Computed values

[PBEsol with a finer k-mesh on r2SCAN+rVV10 geometries] wurtzite-phase Al0.67Sc0.33N (0001) layer between two grounded Ti-terminated TiN (111) contacts, 8 cation planes thick, ordered alloy with zigzag chains of the rarer cation, rock-salt TiN strained to fit the film, abrupt single-domain model, with Al in place of all the outermost cations at its top interface, at the top electrode (remark: the same calculation in r2SCAN+rVV10 missed its lab check; the electrode is strained by up to 5.6%; includes any change in the interface's bonding): change in the electron barrier on polarization switching (pointing away from the electrode minus toward it) = -0.90 eV